Q: What does r²SCAN+rVV10 give for polar orthorhombic (Pca21) HfO2 ((011) film at -2% biaxial strain, uniform polarization reversal through the tetragonal structure)?
A: The volume per cation site (TS) is 32.56 Å^3 and the calculated Eg (at the transition state) is 5.2 eV.

Q: What does r²SCAN+rVV10 give for zinc-blende-type AlN alloyed with Mg and Hf at cation fractions of 25% and 25%, respectively (stress-free, one quasi-random Al24Mg12Hf12N48 cell)?
A: The cell volume normalised by the number of cation sites is 24.14 Å^3.

Q: What does r²SCAN+rVV10 give for wurtzite GaN with 25% Ca and 25% Sn on the cation sublattice (stress-free, one quasi-random Ga24Ca12Sn12N48 cell)?
A: The cell volume normalised by the number of cation sites is 27.34 Å^3, the axial ratio c/a is 1.587 and the u_avg (wurtzite internal parameter) is 0.3842.

Task: estimate the r²SCAN+rVV10 result for Ga-doped monoclinic ZrO2 (P21/c) with Ga on 12.5% of cation sites and charge-compensating vacancies on 3.12% of O sites (clamped to the polar phase's (111) plane at +2% biaxial strain, in its own lowest orientation, one quasi-random Zr28Ga4O62 cell).
Answer: cell volume normalised by the number of cation sites 33.73 Å^3 and average in-plane stress (positive = tensile, negative = compressive) 0.4 GPa

Task: estimate the r²SCAN+rVV10 result for zinc-blende-type GaN alloyed with Sc at a cation fraction of 66.7% (stress-free, one quasi-random Sc32Ga16N48 cell).
Answer: cell volume normalised by the number of cation sites 26.62 Å^3

Task: estimate the r²SCAN+rVV10 result for yttrium-doped wurtzite Al0.83Sc0.17N (4.17% of cation sites) (stress-free, one quasi-random Al38Sc8Y2N48 cell).
Answer: cell volume normalised by the number of cation sites 22.43 Å^3, axial ratio c/a 1.569 and u_avg (wurtzite internal parameter) 0.3877

Q: What does r²SCAN+rVV10 give for polar o-ZrO2 co-doped on the cation sublattice with La (6.25%) and Ta (6.25%) (stress-free, one quasi-random Zr28La2Ta2O64 cell)?
A: The cell volume normalised by the number of cation sites is 34.48 Å^3 and the mean polar displacement of the anions from their fluorite sites is 0.281 Å.

Task: estimate the r²SCAN+rVV10 result for zinc-blende-type GaN alloyed with Ca and Ta at cation fractions of 16.7% and 8.33%, respectively (stress-free, one quasi-random Ga36Ca8Ta4N48 cell).
Answer: cell volume normalised by the number of cation sites 24.97 Å^3